{"compound": "a-InGaO (In:Ga = 1:2)", "system": "O atom (bonded to 1 In and 2 Ga at 1.85 to 2.45 Å), pristine structure from quench run 8", "method": "DFT (r2SCAN)", "remark": "such values missed their lab check; a learned potential made the glass", "C_Q(¹⁷O) [MHz]": 4.44, "electric-field-gradient (EFG) asymmetry η": 0.52}
{"compound": "decomposition of surface-bound CoH(PF3)3 to surface-bound Co(PF3)3 and hydrogen adatom on Co(0001)", "method": "harmonic transition-state theory on r2SCAN+rVV10//rev-vdW-DF2", "remark": "the same calculation in rev-vdW-DF2 missed its lab check on barriers; a bond is so stretched that an adsorbate may be little more than its pieces; a ligand is bound by another atom than usual; its magnetic state may differ from rev-vdW-DF2's", "log₁₀(k_−1/s⁻¹), reverse step, per site with θ = 1 for each reacting adsorbate, T = 300 °C": 5.4}
{"compound": "Ru(0001), with a full layer of H in fcc hollows", "system": "Al atom (in a molecule with no bond to the surface; bonded to 3 C) of intact adsorbed AlEt3, coverage 0.99 per nm²", "method": "PBEsol ΔSCF on r2SCAN+rVV10 geometries", "remark": "its lab check passed, but had no case like this; its calibration, in a metal, may not carry over; a charge-transfer final state, so the main line may lie higher", "Al 2p3/2 core-level binding energy (CLBE, Fermi-level reference, aligned to one measured peak) [eV]": 72.12}
{"compound": "MoSi2 (C11b) (211) twin boundary with Ti on Mo sites", "system": "substitutional at the most compressed Mo site, one solute per 0.85 nm²", "method": "DFT (r2SCAN)", "remark": "not checked against measurements", "bulk-to-segregation-site energy difference for the solute, substitutional in bulk MoSi2 as reference (negative = exothermic segregation) [eV]": -0.16}
{"compound": "α-Al2O3", "space_group": "R-3c", "system": "interstitial Rh, charge +2, spin 1/2, about Ci symmetry, nucleus: Al with 6 O at 1.80 to 2.09 Å and 1 Rh at 2.27 Å, 2.27 Å from the atom with the most spin, mean of 2 alike", "method": "hybrid DFT (HSE06)", "²⁷Al nuclear quadrupole coupling constant (NQCC) [MHz]": -3.13, "EFG asymmetry (Vxx − Vyy)/Vzz": 0.06, "spin-up minus spin-down electron count in the atom's Voronoi cell [electrons]": -0.005, "local s-channel spin population (PAW-sphere projection) [electrons]": -0.001, "integrated p spin density inside the atomic PAW sphere [electrons]": -0.002, "Nd↑ − Nd↓ in the atom's PAW sphere [electrons]": -0.001}
{"compound": "gaseous NbO(OH)(OiPr)2⁻", "system": "doublet, anion of: hydroxodiisopropoxooxoniobium", "method": "ωB97X-D3(BJ)", "Hirshfeld spin density on the hydroxide ligand": 0.05, "Hirshfeld spin population on each isopropoxo ligand": 0.07}
{"compound": "aqueous reaction Si(NH2)(OH)2-OSiH3 + H3O⁺ (acid hydrolysis of the Si-O bond, silicon oxynitride cluster model)", "system": "3 extra explicit H2O, [etchant] = 1 M, associative pathway", "method": "r2SCAN-D4/SMD//B3LYP-D4", "remark": "this method missed its lab check", "Gibbs free energy of TS3 (H transfer) relative to the separated reactants at 25 °C [kJ/mol]": 2.0}
{"compound": "AbbA BccB-to-AbbA CaaC sliding transition of a parallel GaSe-type InTe bilayer", "system": "stacking sequence read from the bottom up, capital letters denote anions", "method": "rev-vdW-DF2", "remark": "not checked against measurements", "a (constrained to the monolayer lattice constant aML) [Å]": 4.324, "change in the electrostatic potential jump, upper minus lower vacuum [mV]": 88.6, "switchable out-of-plane polarization P_2D (half the absolute change in dipole per area) [pC/m]": 0.392, "C11 component of the monolayer's 2D stiffness tensor [N/m]": 43.7, "C12 component of the monolayer's 2D stiffness tensor [N/m]": 11.2}
{"compound": "B1 MgO", "system": "complex of substitutional Na on the Mg site and substitutional Li on the Mg site, charge -1, spin 1/2, about Cs symmetry, nucleus: O with 5 Mg at 2.07 to 2.10 Å and 1 Li at 2.14 Å, 3.07 Å from the atom with the most spin, mean of 2 alike", "method": "PBEsol on HSE06 geometries", "remark": "HSE06, which gave the structure, may spread the hole too far", "a_iso(¹⁷O) [MHz]": -0.78, "anisotropic ¹⁷O hyperfine coupling constant b (A∥ = a + 2b) [MHz]": -4.97, "oxygen-17 quadrupole coupling constant (QCC) [MHz]": -0.74, "spin-up minus spin-down electron count in the atom's Voronoi cell [electrons]": 0.031}
{"compound": "bare wurtzite ZnO(10-10)", "system": "ordered monolayer of the amine C4H11N (R-NH2 → RNH2*, R = butyl), 4.47 molecules per nm², 3 per cell", "method": "rev-vdW-DF2", "number of gauche defects in the chains [per cell]": 0, "average number of bonds formed with the substrate [per molecule]": 1, "avg. bond length, adsorbate N to substrate Zn [Å]": 2.10}
{"compound": "amorphous InGaZnO4 generated with a cooling rate of 270 K/ps", "system": "O atom (neighbours Ga at 1.78 Å (which has 4 O), Zn at 1.89 Å (4 O), Zn at 1.96 Å (6 O); 3.32 Å from the defect) at an O vacancy (charge +2; the missing O was bonded to 1 Ga and 2 Zn; nearest metals Ga at 2.0 Å, Ga at 3.0 Å, Zn at 3.0 Å, Zn at 3.0 Å and Ga at 3.1 Å)", "method": "r2SCAN with half a core hole", "remark": "such values missed their lab check; a learned potential made the glass; includes a lasting rearrangement of the glass", "shift in the O K-edge absorption threshold with respect to the same atom without the defect [eV]": -0.10, "centre-of-gravity shift of the O K-edge absorption spectrum with respect to the same atom in the defect-free cell [eV]": 0.22}
{"compound": "the reaction Hf(NH3)I2* → Hf(NH3)I* + I* on Hf/N-terminated HfN(100)", "method": "harmonic transition-state theory on RPBE//rev-vdW-DF2", "remark": "a lower minimum than the products' lies just after the saddle", "log₁₀(k_−1/s⁻¹), reverse step, per site with θ = 1 for each reacting adsorbate, T = 300 °C": 10.5}
{"compound": "single Mo interstitial in amorphous sp² BN", "system": "energetically preferred site of each cell, arithmetic mean over cells", "method": "r2SCAN+rVV10 on r2SCAN geometries", "remark": "not checked against measurements; the glass is a bond-switching model", "(2+/+) charge transition level above the VBM [eV]": 0.72, "(+/0) charge transition level above the VBM [eV]": 1.42}
{"compound": "Ta", "space_group": "Im-3m", "system": "Sb solute substituting for Ta at the 71° mixed dislocation with Burgers vector 1/2⟨111⟩, 1/2⟨111⟩(110) slip system, dislocation line along ⟨111⟩, one defect every 8.5 Å along the dislocation", "method": "RPBE on PBEsol geometries", "remark": "the same calculation in r2SCAN missed its lab check", "segregation energy to the dislocation, sign chosen so that positive means attraction [eV]": 0.30}
{"compound": "amorphous In-Zn oxide (In:Zn = 1:2)", "system": "O atom (neighbours Zn at 1.87 Å (which has 3 O), Zn at 1.99 Å (4 O), Zn at 2.00 Å (4 O), Zn at 2.03 Å (4 O); 2.8 Å from the defect) at an O vacancy (charge +2; the missing O was bonded to 1 In and 3 Zn; nearest metals Zn at 1.6 Å, Zn at 2.2 Å, Zn at 2.2 Å, In at 3.2 Å and In at 3.3 Å), 1 eV broadening, energy scale calibrated to ZnO's measured peak", "method": "LAK with a full core hole on r2SCAN geometries", "remark": "such values missed their lab check; a learned potential made the glass; includes a lasting rearrangement of the glass", "onset energy of the oxygen K-edge NEXAFS spectrum at the 0.25 Mb level [eV]": 532.06, "O K-edge XAS centroid (528–548 eV) [eV]": 538.53, "position of the 1st of 4 absorption peaks at the O K edge [eV]": 533.9, "O K-edge NEXAFS peak energy (2nd peak out of 4) [eV]": 536.9, "photon energy at the 3rd of 4 O K-edge absorption maxima [eV]": 542.4, "location of the 4th of 4 maxima in the O K-edge absorption cross-section [eV]": 547.3}
{"compound": "H_i in a-In-Sn-O (In:Sn = 5:1)", "system": "mean of the values at the individual sites", "method": "hybrid DFT (HSE06)", "remark": "a learned potential made the glass; not checked against measurements; the RPA puts such levels lower in energy", "E_CBM − ε(+1/-1) (hydride only for q = -1) [eV]": -1.51}